{"compound": "Ge2P2Te", "system": "sheet, -1.2% biaxial strain in its plane", "method": "DFT (LDA)", "computed E_g [eV]": 0.00}